Simulation summary

At the DFT (r2SCAN) level, UPa₃Cs₂O₁₂ (space group R3̄m) shows an avg. Bader charge (Cs) of 0.93 e, an avg. Bader charge (Pa) of 3.00 e, an avg. Bader charge (U) of 3.03 e and an avg. Bader charge (O) of -1.16 e.
According to DFT (r2SCAN), Sn₆PdBa (space group P4/mmm) has an avg. Bader charge (Ba) of 1.30 e, an avg. Bader charge (Pd) of -0.68 e and an avg. Bader charge (Sn) of -0.10 e.
According to DFT (r2SCAN), Al₂AgBa₂ (space group C2/c) has an avg. Bader charge (Ba) of 1.08 e, an avg. Bader charge (Ag) of -1.56 e and an avg. Bader charge (Al) of -0.30 e.
According to DFT (r2SCAN), Al₄HfSc₃ (space group Pmma) has an avg. Bader charge (Sc) of 1.27 e, an avg. Bader charge (Hf) of 0.45 e and an avg. Bader charge (Al) of -1.06 e.
According to r2SCAN+rVV10, TiLaSb₃ (space group Pbcm) has an avg. Bader charge (La) of 1.50 e, an avg. Bader charge (Ti) of 1.23 e and an avg. Bader charge (Sb) of -0.91 e.
At the DFT (r2SCAN) level, Al₂La₃Si₄ (space group C2/m) shows an avg. Bader charge (La) of 1.32 e, an avg. Bader charge (Al) of 1.35 e and an avg. Bader charge (Si) of -1.66 e.
At the DFT (r2SCAN) level, ScRuIn (space group I4mm) shows an avg. Bader charge (Sc) of 1.48 e, an avg. Bader charge (Ru) of -1.30 e and an avg. Bader charge (In) of -0.17 e.
At the DFT (r2SCAN) level, ReTbBa₂O₆ (space group Fm3̄m) shows an avg. Bader charge (Ba) of 1.58 e, an avg. Bader charge (Tb) of 2.12 e, an avg. Bader charge (Re) of 2.58 e and an avg. Bader charge (O) of -1.31 e.